[r2SCAN] amorphous multicomponent oxide with In, Ga and Zn cations in a mole ratio of 3:1:1, O atom (bonded to 3 In and 1 Zn; 2.85 Å from the defect) at an O vacancy (charge 0; the missing O was bonded to 3 In and 1 Ga; nearest metals Ga at 1.6 Å, In at 1.8 Å, In at 2.4 Å, In at 2.7 Å and In at 3.4 Å) (remark: such values missed their lab check; a learned potential made the glass): ¹⁷O quadrupole coupling C_Q (eQV_zz/h) = 2.09 MHz, EFG asymmetry parameter η = 0.42
[transition-state theory on ωB97M-V//r²SCAN+rVV10] amorphous SiO₂ surface bearing 4.1 OH groups per nm², reaction [C2H5O]* + MoO2Cl2 → Cl* + [C2H5O]MoO2Cl at a full inhibitor layer of ethanol (bound by EtOH + OH* → C2H5O* + H2O; 3.4 per nm²), 1.45 nm² surface unit cell, gas-phase pressure of 10 Pa (remark: not checked against measurements; an unconfirmed saddle; one patch of a glass that a learned potential made; the slab has a lower form; with estimated vibrations): Arrhenius activation energy for reaction from the adsorbed state (400 °C) = 1.06 eV, base-10 logarithm of the unimolecular rate constant from the adsorbed state in s⁻¹ at 400 °C = 3.7, log kb (base 10, backward reaction, s⁻¹) at 400 °C = 10.0, decadic logarithm of the reaction probability per incident molecule at 400 °C = -9.2
[B2GP-PLYP-D3(BJ)//ωB97X-D3(BJ)] gaseous PtBr(CO)⁺, singlet, cation of: bromo(carbonyl)platinum: Eel(S = 1) − Eel(S = 0) = 0.53 eV
[B2GP-PLYP-D3(BJ)//ωB97X-D3(BJ)] gas-phase dissociative ionization e⁻ + AlCl2(Me-amd) → AlCl2⁺ + Me-amd + 2 e⁻, Me-amd: N,N'-dimethylacetamidinato (remark: not checked against measurements): 0 K thermochemical threshold energy = 13.26 eV
[r2SCAN] amorphous indium-gallium oxide (3:1 In:Ga), In atom (neighbours O at 2.17, 2.20, 2.23, 2.27, 2.30 and 2.39 Å; H at 1.97 Å; nearest metal In at 3.28 Å; 1.97 Å from the defect) at an O vacancy holding two H (charge 0; as two H on metals; the missing O was bonded to 3 In; nearest metals In at 1.9 Å, In at 2.1 Å, In at 2.1 Å, In at 3.7 Å and In at 3.7 Å) (remark: such values missed their lab check, which had only other elements; a learned potential made the glass): indium-115 quadrupolar coupling C_Q = 76 MHz, EFG asymmetry parameter η = 0.89
[transition-state theory on ωB97M-V//r²SCAN+rVV10] (100)-(2×1) Si₀.₅Ge₀.₅ with one F on each dimer atom, etch step (*Ge)2(*SiF)GeF + HF(g) → (*Ge)2GeF2 + *SiHF (HF breaking the Ge-Si dimer bond), lateral cell area of 1.22 nm² (remark: r2SCAN+rVV10 missed its lab check on barriers; one random arrangement of the alloy): log10 of the pseudo-first-order rate constant in s⁻¹ per free site, from the gas at 1 Torr and 25 °C = -18.4, log10 of the pseudo-first-order rate constant in s⁻¹ per free site, from the gas at 1 Torr and 250 °C = -9.1, log10 of the pseudo-first-order rate constant in s⁻¹ per free site, from the gas at 1 Torr and 600 °C = -4.1, log10 of the rate constant (s⁻¹) from the adsorbed state at 25 °C = -15.0, log10 of the rate constant (s⁻¹) from the adsorbed state at 250 °C = -2.9, log10 of the rate constant (s⁻¹) from the adsorbed state at 600 °C = 3.5
[PBEsol ΔSCF on r²SCAN geometries] silicon-I, Irᵢ defect, charge -1, atom: Ir with 7 Si at 2.37 to 2.94 Å, part of the defect (remark: such values missed their lab check, which had only other elements; one k-point can split like atoms by about 0.3 eV; the frozen core may make Ir's shifts too large; less sure, as charge may have moved towards the hole): Ir 4f BE shift referenced to the iridium-on-silicon defect with charge -1 = -0.37 eV
[r²SCAN+rVV10//rev-vdW-DF2] the reaction CH3CHCH2* → CH3CHCH* + H* on Si-terminated MnP-type RhSi(011) (axes b < a < c) (remark: not checked against measurements): reaction energy with each species adsorbed separately = 0.18 eV
[LDA] wurtzite polymorph of Al₀.₆₇Sc₀.₃₃N with 2.08 vacancies per 100 cation sites charge-balanced by 2.08 vacancies per 100 N sites, fully relaxed, one Al₃₁Sc₁₆N₄₇ SQS, uniform switching through the layered hexagonal (P6_3/mmc) structure: half the switched polarization along c = 93.9 μC/cm²
[LAK on r²SCAN geometries] a-InGaZnO₄ cooled at a rate of 270 × 10¹² K/s, O atom (bonded to 1 In and 3 Zn; 3.49 Å from the defect) at an O vacancy holding one H (charge +1; as H on metal; the missing O was bonded to 2 In, 1 Ga and 1 Zn; nearest metals In at 2.0 Å, Zn at 2.2 Å, In at 2.8 Å, Ga at 3.3 Å and Ga at 3.5 Å) (remark: such values missed their lab check; a learned potential made the glass; includes a lasting rearrangement of the glass; the sign means little, as η is near 1): ¹⁷O quadrupole coupling C_Q (eQV_zz/h) = -2.32 MHz
[HSE06 ΔSCF on r²SCAN geometries] 4H-silicon carbide, P_Si–B_Si, 4H polytype, charge 0, on the Si site with 4 C at 1.89 to 1.90 Å and the Si site with 4 C at 1.88 to 1.89 Å, atom: B with 4 C at 1.74 to 1.84 Å, part of the defect (remark: such values missed their lab check, which had only other elements): B 1s BE shift referenced to the boron-on-silicon defect with charge -1 = 0.52 eV
[r²SCAN ΔSCF on r²SCAN+rVV10 geometries] pristine copper (111) substrate, surface Cu atom (bonded to 9 Cu, and to I of the adsorbate; level with the adsorbate-free surface's top heavy atom; one of 6 alike) beside intact adsorbed ZrI4, surface coverage 1.14 nm⁻² (remark: its lab check passed, but had no case like this): Cu 2p3/2 core-level binding energy (CLBE, Fermi-level reference, aligned to one measured peak) = 932.70 eV, Cu 2p3/2 chemical shift referenced to the substrate's own Cu 2p3/2 line = -0.10 eV, initial-state Cu 2p3/2 chemical shift referenced to the substrate signal = -0.25 eV, ΔBE_final(Cu 2p3/2) vs. substrate peak = 0.15 eV
[harmonic transition-state theory on r²SCAN+rVV10//rev-vdW-DF2] reaction MoH(Cp)* → Mo(Cp)* + H* on Mo/N-terminated β-Mo2N(001) (remark: the same calculation in rev-vdW-DF2 missed its lab check on barriers): log₁₀ of the forward rate constant kf (s⁻¹) at 200 °C = 7.0, log₁₀ of the forward rate constant kf (s⁻¹) at 300 °C = 8.2, log₁₀ of the forward rate constant kf (s⁻¹) at 400 °C = 9.1, log10 of the backward rate constant in site⁻¹ s⁻¹ at 300 °C and unit coverages = 10.5
[PBEsol on r²SCAN geometries] Ti₂AlC (P6₃/mmc), migration of the Al vacancy, native-atom diffusion, not impurity diffusion (remark: not checked against measurements; activation energies built on it missed their lab check): in-plane migration barrier, (001) plane = 0.85 eV
[r2SCAN] wurtzite-type AlN with scandium substituted on 41.7% of the cation sites, (0001) epitaxial film, +1% biaxial strain, alloy modeled by one Al₂₈Sc₂₀N₄₈ SQS, polarization reversal of 48 formula units along the lowest path found without constraints (remark: not checked against measurements): transition-state energy for polarization switching, relative to the initial polar state = 46.2 meV per formula unit
[PBE0-D3(BJ)/SMD//B3LYP-D4 with no outer waters] the aqueous conversion of [InCl5(H2O)]²⁻ (octahedral, singlet) to [InCl5]²⁻ (trigonal bipyramidal, singlet), balanced by liquid water (remark: not checked against measurements): standard free energy change ΔG° at 25 °C = -12.5 kJ/mol
[r²SCAN-D4//PBE0-D3(BJ)] gas-phase reaction VOCl3 + NH3 → VOCl2(NH2) + HCl (remark: not checked against measurements; the barrier from the reactants' complex may be much higher): one-step enthalpic barrier at 298 K, measured from the isolated reactants = 62.5 kJ/mol
[r²SCAN+rVV10] m-HfO₂(1̄11) fluorinated to 18.3 F per nm², reaction Hf(OCH3)2* + F* + Si(CH3)3(OCH3)(g) → Hf(OCH3)3* + SiF(CH3)3(g) at a top Hf atom (originally bonded to already come out onto the surface, 6.3 Å from its site, and has 6 F), restructured surface, 1.31 nm² supercell (remark: not checked against measurements; includes a rearrangement of the surface; the surface has many rebuilt forms, and lower ones may exist; the surface is metastable, as it has a lower form): reaction energy of the ligand's uptake = -0.33 eV
[harmonic transition-state theory on rev-vdW-DF2] dissociation of adsorbed Al(CH₃CH(CH₂)CH₃)2Cl into adsorbed Al(CH₃CH(CH₂)CH₃)Cl and CH₃CH(CH₂)CH₃ on Al/Ir-terminated IrAl(110) (remark: this method missed its lab check on barriers): log10 of the backward rate constant in site⁻¹ s⁻¹ at 300 °C and unit coverages = 4.6, log₁₀ of the surface reaction probability per collision from the gas phase at 300 °C = 0.0
[HISS] V_O–H complex near the a-Al₂O₃/a-InGa₃Zn₂O₈ interface, distance from interface 1 into the amorphous Al₂O₃: 5.2 Å (remark: one site in one model; a metastable level in HSE06; the passivant doesn't stay bonded at the defect; the same calculation in HSE06 missed its lab check): (+2/+1) charge transition level above the a-InGa₃Zn₂O₈ VBM = 1.70 eV
[TASK] O-vacancy defect near the Hf₀.₅Zr₀.₅O₂(100) (orthorhombic)/SiO₂ (amorphous) interface, 0.6 Å from interface 1 in a-SiO₂, coordinated by 1 Hf and 1 Si (remark: one site in one model; one charge is only metastable; includes a wider rearrangement of the stack; not converged with the cell's size; the same calculation in HSE06 missed its lab check): Fermi energy, from the orthorhombic Hf₀.₅Zr₀.₅O₂ VBM, at which charge states +2 and +1 are equally stable = 5.52 eV
[r²SCAN+rVV10] clean GaP(110) with adsorbed HfCl₄, molecular adsorption, coverage 0.80 nm⁻²: length of the shortest adsorbate-to-surface Hf-Ga bond = 3.13 Å, length of the shortest adsorbate-to-surface Hf-P bond = 2.87 Å, length of the shortest adsorbate-to-surface Cl-Ga bond = 2.42 Å, largest change in Hf-Cl bond length on adsorption = 0.229 Å
[r²SCAN-D4//ωB97X-D3(BJ)] the gas-phase ion-pair formation e⁻ + AsOI → AsO⁺ + I⁻ + e⁻ (remark: not checked against measurements): 0 K thermochemical threshold energy = 7.84 eV
[r²SCAN+rVV10] one Rh atom on free-standing pristine monolayer 1T-PtS2, where it lands: net Bader charge of Rh = 0.35 e, m_Hirshfeld(Rh) = 0.81 Bohr magnetons, total magnetization = 1 Bohr magnetons, nearest-neighbor Rh–S distance = 2.32 Å, nearest-neighbor Rh–Pt distance = 2.72 Å
[r2SCAN] wurtzite GaN with Y on 33.3% of the cation sites, (0001) film at +3% biaxial strain, one quasi-random Ga32Y16N48 cell (remark: not checked against measurements): longitudinal acoustic velocity along c (open circuit) = 6.45 km s⁻¹
[harmonic transition-state theory on RPBE//rev-vdW-DF2] reaction Mo(acac)* → Mo(CH3C(O)CHC(CH2)O)* + H* on Mo(321), acac: acetylacetonate: log₁₀ of the forward rate constant kf (s⁻¹) at 200 °C = 8.9, log₁₀ of the forward rate constant kf (s⁻¹) at 300 °C = 9.5, log₁₀ of the forward rate constant kf (s⁻¹) at 400 °C = 10.0, log10 of the backward rate constant in site⁻¹ s⁻¹ at 300 °C and unit coverages = 3.8
[PBE0-D3(BJ)//ωB97X-D3(BJ)] the gas-phase protolysis SiCl(CH3)3 + N2H4 → Si(CH3)3(NHNH2) + HCl (remark: the same calculation in ωB97M-V missed its lab check on activation energies): activation enthalpy ΔH‡ at 298 K for the singlet pathway from isolated reactants = 65.5 kJ/mol
[r²SCAN+rVV10] AlN(101̄0)-supported Ta_4 cluster (bare support), lowest-energy flat-lying configuration (remark: the program warned about an electronic state; the flat form isn't level): closest Ta···Ta contact within the cluster = 2.49 Å, nearest-neighbour distance to surface N = 1.98 Å, net Bader charge of the cluster = 1.11 e, Σm_Hirshfeld over the cluster atoms (spin only) = 0.7 Bohr magnetons, adhesion energy relative to the free cluster frozen in its supported geometry (positive = bound) = 13.69 eV
[r²SCAN+rVV10] solid AlF₃ (R-3c), etch reaction AlF3(s) + 3 HCl(g) → AlCl3(g) + 3 HF(g): ΔE_overall per atom removed = 4.10 eV
[HSE06] zincite (zinc(II) oxide), Clᵢ defect: nearest-neighbor Cl-O distance (charge state +1) = 1.65 Å, nearest-neighbor Cl-Zn distance (charge state -1) = 2.18 Å
[DD-PBE0] one added water molecule (whole or as two hydroxyls) in amorphous In-Ga-Zn oxide (In:Ga:Zn = 10:1:1), Fermi level at the conduction band minimum, against water vapour (remark: a learned potential made the glass; not checked against measurements, and a related check on crystals missed; without dispersion): standard deviation over sites beside voids of the formation energy (charge 0, as two hydroxyls) = 0.19 eV, standard deviation over sites beside voids of the formation energy (charge 0, as a whole molecule) = 0.40 eV
[r²SCAN+rVV10] amorphous Si3N4 with 4.3 NH2 and 4.3 NH per nm², carrying the product of N-H* + Ru(EtCp)2 → N-Ru(EtCp)* + EtCpH, reaction Ru(EtCp)* + H2 → RuH(EtCp)* + H* (with that H on an atom that held the fragment), lateral cell area: 1.16 nm² (remark: not checked against measurements; its edge-sharing tetrahedra may be unusually reactive; one patch of a glass that a learned potential made; the precursor's own reaction is doubtful; the reference surface relaxed to a lower form; the slab has a lower form): apparent activation energy relative to the separated reactants = 0.26 eV, ΔEr for forming the adsorbed products from the non-interacting reactants = -0.49 eV